{"compound": "monoclinic niobium diantimonide (20-1)", "space_group": "#12", "system": "top layer Sb, then Sb and Nb", "method": "r2SCAN meta-GGA", "outward relaxation of surface Sb atoms relative to the slab center [Å]": -0.04}
{"compound": "BGO (bismuth orthogermanate)", "system": "(110)-oriented surface, top layer O, then a half-occupied layer of Bi, O and Ge", "method": "r2SCAN meta-GGA", "outward relaxation of surface O atoms relative to the slab center [Å]": -0.30}
{"compound": "triclinic PtNi7Si8 (-111)", "space_group": "#2", "system": "top layer 2 Si, then NiPt", "method": "r2SCAN meta-GGA", "outward relaxation of surface Si atoms relative to the slab center [Å]": -0.18}
{"compound": "orthorhombic ScCuLa2Te5 (010)", "space_group": "#36", "system": "top layer Te, then ScTe", "method": "r²SCAN+rVV10", "outward relaxation of surface Te atoms relative to the slab center [Å]": 0.10}